Computed values

Crystal  Space group  Case  Method  Result
NiTa  P4/nmm  -0.75% isotropic strain within the (001) plane  EAM (force field)  softest optical mode frequency at q = 0 (negative if unstable) 108.6 1/cm
TlScS₂  R-3m  -  vdW-DF3-opt1  formation energy per atom -1.54 eV/atom